We ran DFT-r2SCAN on RhNaO2 (Fd-3m) and found that its density is 6.13 g/cm³, its energy above competing phases is -77 meV/atom and its cohesive energy is 4.40 eV/atom.

We ran r²SCAN+U on Rb5Co2F12 (P4/m) and found that its density is 3.76 g/cm³ and its energy above competing phases is 19 meV/atom.

We ran DFT-PBE on lead(II) sulfate (I4_1/a) and found that its density is 6.05 g/cm³ and its cohesive energy is 4.48 eV/atom. Measurements on PbSO4 (Pnma) find a cohesive energy of 2390.4 kJ/mol (298.15 K, atomisation enthalpy at 298 K). Measurements on PbSO4 (anglesite, Pnma) find a density of 6.35 g/cm³ (single crystal, specific gravity, natural gem crystal).

When Sn4In2Au3 (I-4m2) is calculated with DFT-r2SCAN, the density is 9.68 g/cm³, the energy above competing phases is 26 meV/atom, the cohesive energy is 3.26 eV/atom and the states at Fermi level is 0.31 per eV per atom.

We ran r²SCAN+U on CoCsO2 (Ima2) and found that its density is 5.16 g/cm³.

We ran DFT-r2SCAN on BaZnBr4 (P-421c) and found that its density is 4.23 g/cm³, its energy above competing phases is 14 meV/atom and its cohesive energy is 3.26 eV/atom.

When nickel metavanadate (P2_1/c) is calculated with DFT-r2SCAN, the density is 4.83 g/cm³, the energy above competing phases is 23 meV/atom and the cohesive energy is 5.66 eV/atom.

We ran r²SCAN+U on Li4Ni2Cr3O9 (C2) and found that its density is 4.80 g/cm³, its energy above competing phases is 39 meV/atom and its states at Fermi level is 0.39 per eV per atom.

We ran r²SCAN+rVV10 on MgRbSb (P-6m2) and found that its density is 3.42 g/cm³, its energy above competing phases is 143 meV/atom and its cohesive energy is 2.41 eV/atom.

When LuPbKF6 (Cmc2_1) is calculated with DFT-PBE, the density is 6.30 g/cm³, the energy above competing phases is 41 meV/atom and the cohesive energy is 4.84 eV/atom.

When PaCuCs2S4 (Fddd) is calculated with r²SCAN+rVV10, the density is 4.28 g/cm³, the energy above competing phases is 204 meV/atom and the cohesive energy is 4.39 eV/atom.

When CrO2H2 (I4_122) is calculated with DFT-r2SCAN, the density is 2.85 g/cm³, the energy above competing phases is 273 meV/atom and the cohesive energy is 4.04 eV/atom.